* Lu7 Pd2 Te2 (space group Imm2, orthorhombic), geometry optimized at the r²SCAN level, axis convention a < c < b: r²SCAN average carrier speed at the Fermi level 2.70 ×10⁵ m/s